Task: estimate the HSE06 result for TiCrNaS4 (No. 8).
Answer: shortest Cr–neighbor distance in the first coordination shell 2.404 Å and largest Cr–ligand distance in the first coordination shell 2.422 Å